Ti2NiAg [Fm-3m], on the lattice of Sc2NiAg
functional: DFT (LDA)
D(E) averaged from about 0.2 eV below to about 0.2 eV above EF: 1.927 states/eV per atom
mean carrier speed at the Fermi energy: 1.983 10⁵ m/s
largest atomic spin magnetic moment: 0.000 Bohr magnetons